Bi2Ti2O7 (bismuth pyrotitanate) in P41212 / r2SCAN+U / calculated Eg: 3.04 eV; vs expt.: Bi2Ti2O7 (Fd-3m): band gap = 2.9 eV (powder)
BeAl2Se4 in Fd-3m / HSE06 / calculated Eg^dir: 2.30 eV
RuSb2Te in P21/c / r2SCAN / density: 7.71 g/cm³ / decomposition energy (negative if stable): -30 meV atom⁻¹ / cohesive energy: 3.73 eV/atom
Cs2Zn3Se4 in Ibam, temperature: 300 / Boltzmann equation in PET-MAD, on a structure that the potential relaxed and DFT didn't / isotropic average of the lattice thermal conductivity κl at room temperature from MLP-based BTE calculations: 0.89 W/m·K / largest principal value of the lattice thermal conductivity tensor at room temperature (machine learning interatomic potential, phonon BTE): 1.03 W/m·K / smallest principal value of the MLIP-based BTE lattice thermal conductivity tensor at room temperature: 0.65 W/m·K / highest-to-lowest directional ratio of lattice thermal conductivity κl at room temperature obtained by solving the BTE with a machine learning potential (MLP): 1.59 / Tr(κL)/3 of the isotope-pure crystal at room temperature from the phonon Boltzmann equation with an ML interatomic potential: 0.90 W/m·K / mean ratio of phonon linewidth to phonon frequency at room temperature from the Boltzmann equation with MLIP force constants: 2.91 %
TiW6Re3 in P4/nmm / r2SCAN / width of the hyperbolic energy window: 0.00 eV / chroma: 3 / lightness in CIE L*a*b* colour space: 77 / a* (redness/greenness): 0.00 / CIELAB b*: -3 / lowest plasma energy Ep over electric-field directions: 3.33 eV
Cs2HgGe4Te8 in I-42m / r2SCAN+rVV10, harmonic / r2SCAN wavenumber of the lowest Γ-point optical phonon (negative when imaginary): 20 cm-1 / highest q = 0 phonon frequency from the analytic part of the r2SCAN dynamical matrix: 276 cm-1 / softest cell-doubling zone-boundary phonon in r2SCAN (imaginary frequencies given as negative): -5 cm-1 / maximum phonon frequency (r2SCAN): 278 cm-1
chalcopyrite-type zinc tin diphosphide / HSE06 / calculated Eg^dir: 1.69 eV / calculated band gap in the presence of spin-orbit coupling: 1.66 eV / density: 4.48 g/cm³ / decomposition energy (negative if stable): -18 meV atom⁻¹; vs expt.: band gap = 1.45 eV (298 K), band gap = 1.62 eV, density = 4.52 g/cm³ (chalcopyrite, 298 K, X-ray)
ScIn2S4 in C2/m / r2SCAN+rVV10 / density: 4.15 g/cm³ / decomposition energy (negative if stable): 71 meV atom⁻¹ / cohesive energy: 4.31 eV/atom
SnAs (tin monoarsenide) in C2/m / r2SCAN+rVV10 / shear modulus: 22 GPa / Young's modulus of elasticity: 54 GPa
MgRhTe in F-43m / r2SCAN+rVV10 / cell volume per atom: 19.8 Å³ per atom
(01-12) CuAl3O2N2 surface in P-3m1 / r2SCAN+rVV10 / ionization potential: 4.60 eV
alpha-potassium tetrahydroaluminate / r2SCAN+rVV10 / net magnetization: 0.00 μ_B/atom
Re7Ir in P-3m1 / r2SCAN / B0: 392 GPa
Zr2CI2 in P-3m1 / r2SCAN / cell volume per atom: 23.8 Å³ per atom
SnTe3 in P4/mmm / Meep, on r2SCAN+rVV10 / WGP extinction ratio at 365 nm: 22.3 dB / 365 nm transmittance as a wire-grid polarizer: 77 %
YBO3 (yttrium orthoborate) in P212121 / HSE06+D3 / formation energy per atom: -3.29 eV/atom